Calculated properties

evGW0@PBEsol gives AsS2 (space group C2/m) (+1% uniaxial strain along [010]) a theoretical E<sub>g</sub> (direct) of 2.007 eV.
PBEsol gives Mg<sub>3</sub>CdZn<sub>2</sub>S<sub>6</sub> (space group Cm) an orientationally averaged effective hole mass (harmonic average) of 0.620 m_0.